First-principles data

Task: estimate the r2SCAN result for W in place of Si at the WSi2(110) (tetragonal) / TiN(111) (N-terminated) coincidence interface (1 antisite/0.71 nm², 4:9 surface-cell match, twist angle 0.2°, strain in TiN of 1.2% and 0.4%) (remark: not checked against measurements; an idealized interface, with no sites tried inside the TiN).
Answer: free-surface segregation energy from a substitutional site in bulk WSi2 (negative if bound) (antisite atom on the TiN fracture surface) -2.18 eV